Formula & Functional & Remark & Result \\
\hline
non-crystalline Ti₀.₇₂Ta₀.₂₁Lu₀.₀₇O₂.₀₇ & r²SCAN+rVV10 & a learned potential made the glass; this method failed its lab check; its conductivities tend to be low & AF thermal conductivity at 600 K 1.17 W/mK \\
non-crystalline Sn₀.₆₂In₀.₂₇Al₀.₁₁O₁.₈₁ & r²SCAN+rVV10 & a learned potential made the glass; this method failed its lab check; its conductivities tend to be low & AF thermal conductivity at 600 K 0.921 W/mK \\
amorphous Sn80Hf15In5 oxide & r²SCAN+rVV10 & a learned potential made the glass; this method failed its lab check; its conductivities tend to be low & AF thermal conductivity at 100 K 0.432 W/mK; AF thermal conductivity at 150 K 0.582 W/mK; AF thermal conductivity at 200 K 0.690 W/mK; AF thermal conductivity at 250 K 0.768 W/mK; AF thermal conductivity at 400 K 0.892 W/mK; AF thermal conductivity at 500 K 0.930 W/mK \\
non-crystalline Sn₀.₇₆In₀.₂₄O₁.₈₈ & r²SCAN+rVV10 & a learned potential made the glass; this method failed its lab check; its conductivities tend to be low & AF thermal conductivity at 100 K 0.454 W/mK; AF thermal conductivity at 150 K 0.607 W/mK; AF thermal conductivity at 200 K 0.715 W/mK; AF thermal conductivity at 250 K 0.790 W/mK; AF thermal conductivity at 400 K 0.908 W/mK; AF thermal conductivity at 500 K 0.944 W/mK \\
non-crystalline Sn₀.₀₇Te₀.₆₂S₀.₃₁ & r²SCAN+rVV10 & a learned potential made the glass; this method failed its lab check; its conductivities tend to be low & AF thermal conductivity at 100 K 0.135 W/mK; AF thermal conductivity at 150 K 0.140 W/mK; AF thermal conductivity at 200 K 0.143 W/mK; AF thermal conductivity at 250 K 0.144 W/mK; AF thermal conductivity at 400 K 0.145 W/mK; AF thermal conductivity at 500 K 0.145 W/mK \\
non-crystalline Ta₀.₆₁Ti₀.₃₉O₂.₃₀₅ & r²SCAN+rVV10 & a learned potential made the glass; this method failed its lab check; its conductivities tend to be low & AF thermal conductivity at 600 K 0.936 W/mK \\
non-crystalline Si₀.₅₃Mg₀.₄₇O₁.₅₃ & r²SCAN+rVV10 & a learned potential made the glass; this method failed its lab check; its conductivities tend to be low & AF thermal conductivity at 100 K 0.503 W/mK; AF thermal conductivity at 150 K 0.730 W/mK; AF thermal conductivity at 200 K 0.886 W/mK; AF thermal conductivity at 250 K 0.995 W/mK; AF thermal conductivity at 400 K 1.17 W/mK; AF thermal conductivity at 500 K 1.23 W/mK \\
non-crystalline Ge₀.₃Si₀.₁₂As₀.₂₈Se₀.₃ & r²SCAN+rVV10 & a learned potential made the glass; this method failed its lab check; its conductivities tend to be low & AF thermal conductivity at 100 K 0.174 W/mK; AF thermal conductivity at 150 K 0.187 W/mK; AF thermal conductivity at 200 K 0.193 W/mK; AF thermal conductivity at 250 K 0.196 W/mK; AF thermal conductivity at 400 K 0.199 W/mK; AF thermal conductivity at 500 K 0.200 W/mK \\
non-crystalline Hf₀.₉Nb₀.₁O₂.₀₅ & r²SCAN+rVV10 & a learned potential made the glass; this method failed its lab check; its conductivities tend to be low & AF thermal conductivity at 100 K 0.422 W/mK; AF thermal conductivity at 150 K 0.587 W/mK; AF thermal conductivity at 200 K 0.716 W/mK; AF thermal conductivity at 250 K 0.810 W/mK; AF thermal conductivity at 400 K 0.966 W/mK; AF thermal conductivity at 500 K 1.01 W/mK \\
non-crystalline Ba₀.₃₄Ti₀.₀₇Te₀.₅₉O₁.₆₆ & r²SCAN+rVV10 & a learned potential made the glass; this method failed its lab check; its conductivities tend to be low & AF thermal conductivity at 100 K 0.270 W/mK; AF thermal conductivity at 150 K 0.322 W/mK; AF thermal conductivity at 200 K 0.356 W/mK; AF thermal conductivity at 250 K 0.380 W/mK; AF thermal conductivity at 400 K 0.420 W/mK; AF thermal conductivity at 500 K 0.432 W/mK \\
non-crystalline N-Si (50 at.% Si, balance N, density 3.029 g/cm³) & r²SCAN+rVV10 & a learned potential made the glass; this method failed its lab check; its conductivities tend to be low & AF thermal conductivity at 100 K 0.517 W/mK; AF thermal conductivity at 150 K 0.829 W/mK; AF thermal conductivity at 200 K 1.06 W/mK; AF thermal conductivity at 250 K 1.23 W/mK; AF thermal conductivity at 400 K 1.51 W/mK; AF thermal conductivity at 500 K 1.61 W/mK \\
amorphous Zr66Sr18Al16 oxide & r²SCAN+rVV10 & a learned potential made the glass; this method failed its lab check; its conductivities tend to be low & AF thermal conductivity at 600 K 1.05 W/mK \\
non-crystalline Ta₀.₅₄Pb₀.₂₅Zr₀.₂₁O₂.₀₂ & r²SCAN+rVV10 & a learned potential made the glass; this method failed its lab check; its conductivities tend to be low & AF thermal conductivity at 100 K 0.313 W/mK; AF thermal conductivity at 150 K 0.421 W/mK; AF thermal conductivity at 200 K 0.500 W/mK; AF thermal conductivity at 250 K 0.558 W/mK; AF thermal conductivity at 400 K 0.655 W/mK; AF thermal conductivity at 500 K 0.687 W/mK \\
non-crystalline Ge₀.₁₃Si₀.₃₂Te₀.₅₅ & r²SCAN+rVV10 & a learned potential made the glass; this method failed its lab check; its conductivities tend to be low & AF thermal conductivity at 600 K 0.134 W/mK \\
non-crystalline Al₀.₇Si₀.₂₅Zr₀.₀₅O₁.₆₅ & r²SCAN+rVV10 & a learned potential made the glass; this method failed its lab check; its conductivities tend to be low & AF thermal conductivity at 600 K 1.46 W/mK \\